{"compound": "boron interstitial embedded in the layer of an unsupported 1T-HfS2 monolayer", "method": "HSE06 hybrid DFT", "remark": "depends on the cell's size; not checked against measurements", "binding energy of the free neutral atom to the sheet (positive if bound) [eV]": 2.90}
{"compound": "Nb atom at an interstitial site inside a suspended 2H-WSe2 monolayer", "method": "HSE06 hybrid DFT", "remark": "the same atoms are lower as another defect; not checked against measurements", "binding energy of the free neutral atom to the sheet (positive if bound) [eV]": 1.58}